First-principles data

Task: estimate the r2SCAN+rVV10 result for Na6O(SO4)2 (Fm-3m).
Answer: calculated least direct gap 3.65 eV

Q: What does DFT-PBEsol give for a hydrogen interstitial defect (H_i) in Ta3AlC (Cmcm)?
A: The binding energy of one added H atom is 0.30 eV, the volume that one added H atom takes up is 1.4 Å³ and the change of the cell's net moment with one H atom added is 0.00 μB.

Task: estimate the DFT-HSE06 result for ZnAlPSe (R3m).
Answer: formation energy -0.8 eV per atom

Q: What does G0W0 from r2SCAN give for α-Al4SiC4?
A: The calculated excess of the least direct gap over the band gap by G0W0, before the exciton is 0.71 eV.

Q: What does r2SCAN+rVV10 give for the (11-20) surface plane of LuGaO3 (P63cm)?
A: The semilocal electron affinity is 3.05 eV and the semilocal ionisation energy is 6.36 eV.

Q: What does the study of a defect in HSE06 (with r2SCAN's lattice and size correction) give for an antimony-on-zirconium substitution (Sb_Zr) in Er4Zr3O12 (P-1) (remark: 4f levels left out)?
A: The defect's donor level by HSE06, below the conduction-band bottom is 2.33 eV, the defect's acceptor level by HSE06, above the valence-band top is 3.55 eV and the defect's deepest level by HSE06, from the nearer band edge is 2.33 eV.

Q: What does DFT-r2SCAN give for Mn6Co5Ga (Cm)?
A: The largest atomic moment is 3.41 μB, the magnetisation is 1.47 T, the size of the spin polarisation at Fermi level is 89 % and the lead of parallel spins over the best other order is -114 meV per magnetic atom.

Task: estimate the DFT-r2SCAN result for the (20-1) surface plane of magnesium metavanadate (C2/m).
Answer: surface energy 0.5 J/m²

Q: What does r2SCAN+rVV10 give for the (201) surface plane of dimorphite (tetraarsenic trisulfide) (Pnma)?
A: The surface energy is 0.2 J/m².

Q: What does DFT-r2SCAN give for the (100) surface plane of HoNi4Zn8 (I4/mmm) (no spin)?
A: The surface energy is 1.4 J/m².

Task: estimate the r2SCAN+rVV10 result for EuZnSn3 (I4mm).
Answer: volume 27 Å³ per atom

Q: What does DFT-HSE06 give for BaSnO2 (Pmmn)?
A: The calculated least direct gap is 2.15 eV and the calculated band gap with spin-orbit coupling is 2.10 eV.